Computed values

Mg2Hg2TeSe3 (Cm) was studied in r2SCANh (remark: doubtful: it includes the strain energy of another functional's geometry), where its energy of mixing from MgHgSe2 and MgHgTe2 in the Cm structure equals 11.60 meV/atom.